formula, space group, method, result
ordered ZnBr1.5Cl0.5, "Pmm2, No. 25", r2SCAN+rVV10, elastic constant (C11) 61.4 GPa; elastic constant (C12) 2.7 GPa; elastic constant (C13) 12.9 GPa; elastic constant (C22) 57.5 GPa; elastic constant (C23) 12.4 GPa; elastic constant (C33) 20.5 GPa
B2 NdMg, -, r2SCAN meta-GGA, elastic constant (C11) 52.7 GPa; elastic constant (C12) 31.6 GPa; elastic constant (C44) 39.6 GPa